Computed values

Within PBEsol, PdAu2In (P3m1) is found to have a cell volume per atom of 17.5 Å^3/atom.

TaSn2S3Se3 (P3m1, no. 156) was studied in r2SCAN+D3(BJ), where its computed VBM–CBM gap equals 0.00 eV.